{"formula": "VMoO3", "sg": "R3c", "xc": "r2SCAN+U+rVV10", "volume per atom [Å³ per atom]": 11}
{"formula": "rubidium lead trichloride", "sg": "P63", "xc": "HSE06", "theoretical band gap [eV]": 5.0}